DFT results

TiTaSi in Fmmm, no. 69
functional: r²SCAN, from the optical spectrum
ħω_p (Drude): 3.78 eV

NbRuB in Pmma, no. 51
functional: r²SCAN, from the optical spectrum
ħω_p (Drude): 3.29 eV

Hf2Te in C2/m, no. 12
functional: r²SCAN, from the optical spectrum
ħω_p (Drude): 2.31 eV

LaZnSn in P63/mmc
functional: r²SCAN, from the optical spectrum
ħω_p (Drude): 1.55 eV

Sc4Ga2O in I4/mmm, no. 139
functional: r²SCAN, from the optical spectrum
ħω_p (Drude): 1.56 eV

heideite (FeTi2S4)
functional: r²SCAN, from the optical spectrum
ħω_p (Drude): 2.13 eV

Ti5NbC3 in C2/m, no. 12
functional: r²SCAN, from the optical spectrum
ħω_p (Drude): 3.17 eV

MgZr5N6 in C2/m, no. 12
functional: r²SCAN+rVV10, from the optical spectrum
ħω_p (Drude): 5.73 eV